DFT results

InGaZnO$_4$ in a low-density amorphous state at 4.75 g/cm³, O atom (bonded to 2 In and 2 Zn; 2.78 Å from the defect) at an O vacancy (charge 0; the missing O was bonded to 1 In and 3 Zn; nearest metals Zn at 1.6 Å, In at 1.6 Å, Zn at 2.3 Å, Zn at 3.0 Å and Zn at 3.1 Å) by LAK on r2SCAN geometries (remark: such values missed their lab check; a learned potential made the glass; includes a lasting rearrangement of the glass) → oxygen-17 quadrupolar coupling C_Q 2.24 MHz